{"formula": "La-for-Hf substitution in a monoclinic HfO2(010) stack with Mo(110) electrodes on both sides", "case": "8.0 Å from the electrode's outer plane at interface 1, in the monoclinic HfO2, at a site bonded to 7 O, 9.4×10¹³ per cm²", "xc": "DFT (r2SCAN)", "remark": "one site in one model; not checked against measurements", "energy of formation with respect to double hexagonal close-packed lanthanum and hexagonal close-packed hafnium, with the Fermi level set by the electrode [eV]": 0.94}
{"formula": "F-covered amorphous SiO2 (4.1 F atoms/nm²)", "case": "ligand transfer F* + CCl4 → Cl* + CFCl3, which hands Cl to a top Si atom (originally bonded to 3 O and 1 F), 1.45 nm² cell", "xc": "HSE06-D3(BJ)//r2SCAN+rVV10 with a CCSD(T) cluster correction", "remark": "not checked against measurements; one patch of a glass that a learned potential made; the surface is metastable, as it has a lower form", "adsorption energy E_ads prior to reaction, with negative values for exothermic adsorption [eV]": -0.55, "overall reaction energy, separated reactants to separated products [eV]": 0.46, "E(adsorbed products) − E(separated reactants) [eV]": 0.28, "desorption energy (E_des) of the gas-phase product [eV]": 0.19}
{"formula": "Ti-substituted Pca2₁ Hf0.5Zr0.5O2, 12.5% of cation sites", "case": "clamped to the polar phase's (111) plane at +2% biaxial strain, in its own lowest orientation, one quasi-random Hf14Zr14Ti4O64 cell", "xc": "r2SCAN+rVV10", "remark": "not checked against measurements", "smallest pseudocubic lattice constant [Å]": 5.027, "middle pseudocubic lattice parameter [Å]": 5.068, "longest pseudocubic axis [Å]": 5.312}
{"formula": "amorphous In2O3", "case": "O atom (bonded to 4 In at 2.10 to 2.31 Å) (the higher in coupling of 2 such), defect-free, quenched sample 5", "xc": "DFT (r2SCAN)", "remark": "such values missed their lab check; a learned potential made the glass", "nuclear quadrupole coupling constant C_Q of ¹⁷O [MHz]": 3.56, "electric-field-gradient (EFG) asymmetry η": 0.47}
{"formula": "the reaction H2* → 2 H* on Si-terminated MnP-type RhSi(011) (axes b < a < c) precovered with 8.8 Cl per nm²", "case": "1.58 nm² cell", "xc": "RPBE//rev-vdW-DF2", "activation energy of the reverse reaction from the separately adsorbed products [eV]": 0.59, "TS energy vs. gas-phase reactant [eV]": 0.29}
{"formula": "(Gd, Ta) co-doped rutile TiO2 with 1 Gd and 1 Ta on Ti sites in 16 formula units", "case": "lowest arrangement found, stress-free, space group Cm, the ideal rutile cell's axes a ≤ b, single domain at 0 K and fixed strain", "xc": "r2SCAN+rVV10 with PBEsol's Born charges and ε∞", "remark": "this method missed its lab check; the rutile cell can't hold a distortion that may lower it; functionals disagree on how polar it is; the cell is polar, so this may be a frozen ferroelectric's response; undoped rutile TiO2 comes out much too soft", "relative permittivity εr in the b direction from the D–E chord between ±1 MV/cm": 223, "induced polarization along b at 1 MV/cm (stiffer sense) [μC cm⁻²]": 18.69, "charged energy density for a b-axis field of 1 MV/cm with the dielectrically stiffer polarity [J/cm³]": 8.27, "induced polarization along b at 1 MV/cm for the field polarity with the larger response [μC cm⁻²]": 20.71, "dielectric energy density at 1 MV/cm applied in the more easily polarised sense of the b axis [J/cm³]": 8.71}
{"formula": "substitutional Pd at the Cu site 1.0 Å below the Al-terminated θ-CuAl2(001) surface", "xc": "r2SCAN+rVV10 on rescaled rev-vdW-DF2 geometries", "remark": "the same calculation in rev-vdW-DF2 missed its lab check on pure metals", "E_f(Pd_Cu) with respect to solid Pd and Cu [eV]": -1.40, "segregation energy relative to the equivalent site 3.5 Å below the surface (negative if this site is favored) [eV]": -0.23}
{"formula": "vitreous GeO2", "case": "one NH3 molecule, at one cell's bottleneck, in a ring of 9 Ge and 9 O atoms, centred 2.01 Å from the nearest atom of the undisturbed glass, closest contact H to O 2.07 Å, at the transition state", "xc": "r2SCAN+rVV10", "remark": "a learned potential made the glass; a lower path may be missing", "Bader charge q_mol of the molecule [e]": 0.10, "maximum bond length in the molecule [Å]": 1.020, "displacement of the most displaced atom of the amorphous host [Å]": 0.68, "deformation energy of the glass [eV]": 1.09}